Simulation summary

HSE06 on r2SCAN geometries predicts that a Zn atom (bonded to 4 O; 3.01 Å from the defect) at an O vacancy holding one H (charge +1; as H on metal; the missing O was bonded to 1 In and 2 Zn; nearest metals Zn at 1.8 Å, In at 2.2 Å, Zn at 2.3 Å, In at 2.8 Å and Ga at 3.1 Å) in amorphous InGaZnO4 (cooled at 270 K/ps) (remark: such values missed their lab check; a learned potential made the glass; includes a lasting rearrangement of the glass) has a QCC C_Q for Zn-67 of 23.2 MHz.